Ag3HfTe4 in #215 was studied in r²SCAN+rVV10, where its bulk modulus B_0 equals 19 GPa. Dy2GeO5 in C2/c was studied in r2SCAN, where its bulk modulus B_0 equals 77 GPa. B1 scandium phosphide was studied in r2SCAN, where its bulk modulus B_0 equals 103 GPa. Cu3Ni4O12Zr in #204 was studied in r²SCAN+U, where its bulk modulus B_0 equals 223 GPa. B2MoNb in #38 was studied in r2SCAN, where its bulk modulus B_0 equals 297 GPa. AuNb2Rh in #123 was studied in r2SCAN, where its bulk modulus B_0 equals 220 GPa. YScRuIr in F-43m was studied in r2SCAN, where its bulk modulus B_0 equals 147 GPa. Within r2SCAN, Y2AgAl in P4/mmm is found to have a bulk modulus B_0 of 69 GPa.